First-principles data

Formula	Case	Functional	Remark	Shortest Cl–B interatomic distance [angstrom]	Bond-stretching force constant k between Cl and its nearest B neighbor [eV/Å²]	d(Cl–B) for the 2nd–3rd nearest B atoms [angstrom]	Cl–B stretching force constant for the 2nd to 3rd nearest B atoms [eV/Å²]	Cl–B distance (4th nearest B atom) [angstrom]	Bond-stretching force constant k between Cl and its 4th closest B atom [eV/Å²]
cubic BN	Cl_{N} defect, neutral	PBEsol	from a small supercell, whose images affect the defect strongly	1.82	9.0	1.83	8.1	2.20	5.1